First-principles data

amorphous-phase TiSi2O6, one Ar atom, at one cell's bottleneck, in a ring of 2 Ti, 4 Si and 6 O atoms, centred 1.86 Å from the nearest atom of the undisturbed glass, closest contact Ar to O 2.66 Å, at the transition state | r2SCAN+rVV10 (remark: a learned potential made the glass) | rigid-host harmonic ω_max of the guest: 260 cm^-1 | 2nd highest guest harmonic frequency in the frozen-host approximation: 200 cm^-1
amorphous GeO2, one triplet O2 molecule, at one cell's bottleneck, in a ring of 7 Ge and 7 O atoms, centred 2.24 Å from the nearest atom of the undisturbed glass, closest contact O to O 2.53 Å, at the transition state | r2SCAN+rVV10 (remark: a learned potential made the glass; the search can miss sites where the gas takes an electron or reacts) | rigid-host harmonic ω_max of the guest: 1610 cm^-1 | 2nd highest guest harmonic frequency in the frozen-host approximation: 230 cm^-1 | 3rd highest harmonic vibrational wavenumber of the guest in the rigid glass: 220 cm^-1 | 4th highest harmonic normal-mode frequency of the gas species with the glass network fixed: 180 cm^-1 | 5th highest harmonic normal-mode frequency of the gas species with the glass network fixed: 70 cm^-1
amorphous-phase GeSe2, one CO molecule, solute at rest in its lowest-energy site in one amorphous cell, centred 3.63 Å from the nearest atom of the solute-free host, minimum solute–host separation r(C–Se) = 3.45 Å | r2SCAN+rVV10 (remark: a learned potential made the glass) | rigid-host harmonic ω_max of the guest: 2160 cm^-1 | 2nd highest guest harmonic frequency in the frozen-host approximation: 120 cm^-1 | 3rd highest harmonic vibrational wavenumber of the guest in the rigid glass: 100 cm^-1 | 4th highest harmonic normal-mode frequency of the gas species with the glass network fixed: 80 cm^-1 | 5th highest harmonic normal-mode frequency of the gas species with the glass network fixed: 70 cm^-1 | 6th highest harmonic normal-mode frequency of the gas species with the glass network fixed: 50 cm^-1
Si40O70 model of amorphous SiOₓ with x = 1.75, one triplet O2 molecule, at one cell's bottleneck, in a ring of 7 Si and 6 O atoms, centred 2.34 Å from the nearest atom of the undisturbed glass, closest contact O to O 2.63 Å, at the transition state | r2SCAN+rVV10 (remark: the glass is a bond-switching model; the search can miss sites where the gas takes an electron or reacts) | rigid-host harmonic ω_max of the guest: 1620 cm^-1 | 2nd highest guest harmonic frequency in the frozen-host approximation: 240 cm^-1 | 3rd highest harmonic vibrational wavenumber of the guest in the rigid glass: 210 cm^-1 | 4th highest harmonic normal-mode frequency of the gas species with the glass network fixed: 150 cm^-1 | 5th highest harmonic normal-mode frequency of the gas species with the glass network fixed: 110 cm^-1
amorphous-phase Al2SiO5, one Ne atom, solute at rest in its lowest-energy site in one amorphous cell, centred 2.59 Å from the nearest atom of the solute-free host, minimum solute–host separation r(Ne–O) = 2.64 Å | r2SCAN+rVV10 (remark: a learned potential made the glass) | rigid-host harmonic ω_max of the guest: 150 cm^-1 | 2nd highest guest harmonic frequency in the frozen-host approximation: 130 cm^-1 | 3rd highest harmonic vibrational wavenumber of the guest in the rigid glass: 80 cm^-1
amorphous-phase Ta3N5, one He atom, at one cell's bottleneck, in a ring of 4 Ta and 4 N atoms, centred 1.82 Å from the nearest atom of the undisturbed glass, closest contact He to N 2.04 Å, at the transition state | r2SCAN+rVV10 (remark: a learned potential made the glass) | rigid-host harmonic ω_max of the guest: 890 cm^-1 | 2nd highest guest harmonic frequency in the frozen-host approximation: 380 cm^-1
amorphous-phase MgAl2O4, one H2O molecule, solute at rest in its lowest-energy site in one amorphous cell, centred 2.03 Å from the nearest atom of the solute-free host, minimum solute–host separation r(H–O) = 1.47 Å | r2SCAN+rVV10 (remark: a learned potential made the glass; bonds of the glass change; for the intact gas, which may also react with the glass) | 7th highest harmonic normal-mode frequency of the gas species with the glass network fixed: 490 cm^-1 | 8th highest harmonic normal-mode frequency of the gas species with the glass network fixed: 400 cm^-1 | 9th highest harmonic normal-mode frequency of the gas species with the glass network fixed: 300 cm^-1
amorphous SiO2 of ordinary density, built by bond switching, one HF molecule, at one cell's lowest site, centred 2.64 Å from the nearest atom of the undisturbed glass, closest contact H to O 1.75 Å, at rest | r2SCAN+rVV10 (remark: the glass is a bond-switching model) | rigid-host harmonic ω_max of the guest: 3650 cm^-1 | 2nd highest guest harmonic frequency in the frozen-host approximation: 710 cm^-1 | 3rd highest harmonic vibrational wavenumber of the guest in the rigid glass: 600 cm^-1 | 4th highest harmonic normal-mode frequency of the gas species with the glass network fixed: 170 cm^-1 | 5th highest harmonic normal-mode frequency of the gas species with the glass network fixed: 100 cm^-1 | 6th highest harmonic normal-mode frequency of the gas species with the glass network fixed: 50 cm^-1
silicon-rich hydrogenated amorphous silicon nitride (SiN:H) with 13% H (modelled as Si52N56H16), one triplet O2 molecule, at one cell's lowest site, centred 2.16 Å from the nearest atom of the undisturbed glass, closest contact O to H 2.08 Å, at rest | r2SCAN+rVV10 (remark: the glass is a bond-switching model; the search can miss sites where the gas takes an electron or reacts) | rigid-host harmonic ω_max of the guest: 1540 cm^-1 | 2nd highest guest harmonic frequency in the frozen-host approximation: 180 cm^-1 | 3rd highest harmonic vibrational wavenumber of the guest in the rigid glass: 150 cm^-1 | 4th highest harmonic normal-mode frequency of the gas species with the glass network fixed: 140 cm^-1 | 5th highest harmonic normal-mode frequency of the gas species with the glass network fixed: 120 cm^-1 | 6th highest harmonic normal-mode frequency of the gas species with the glass network fixed: 80 cm^-1
amorphous-phase Sc2O3, one Ar atom, at one cell's bottleneck, in a ring of 4 Sc and 4 O atoms, centred 1.15 Å from the nearest atom of the undisturbed glass, closest contact Ar to O 2.44 Å, at the transition state | r2SCAN+rVV10 (remark: a learned potential made the glass; bonds of the glass change; a lower path may be missing) | rigid-host harmonic ω_max of the guest: 310 cm^-1 | 2nd highest guest harmonic frequency in the frozen-host approximation: 230 cm^-1
amorphous-phase LaAlO3, one Ar atom, solute at rest in its lowest-energy site in one amorphous cell, centred 2.37 Å from the nearest atom of the solute-free host, minimum solute–host separation r(Ar–O) = 2.74 Å | r2SCAN+rVV10 (remark: a learned potential made the glass) | rigid-host harmonic ω_max of the guest: 200 cm^-1 | 2nd highest guest harmonic frequency in the frozen-host approximation: 130 cm^-1 | 3rd highest harmonic vibrational wavenumber of the guest in the rigid glass: 120 cm^-1
amorphous Hf2Si2O5N2, one H2O molecule, at one cell's lowest site, centred 2.45 Å from the nearest atom of the undisturbed glass, closest contact H to O 1.98 Å, at rest | r2SCAN+rVV10 (remark: a learned potential made the glass; for the intact gas, which may also react with the glass) | rigid-host harmonic ω_max of the guest: 3690 cm^-1 | 2nd highest guest harmonic frequency in the frozen-host approximation: 3560 cm^-1 | 3rd highest harmonic vibrational wavenumber of the guest in the rigid glass: 1580 cm^-1 | 4th highest harmonic normal-mode frequency of the gas species with the glass network fixed: 640 cm^-1 | 5th highest harmonic normal-mode frequency of the gas species with the glass network fixed: 590 cm^-1 | 6th highest harmonic normal-mode frequency of the gas species with the glass network fixed: 420 cm^-1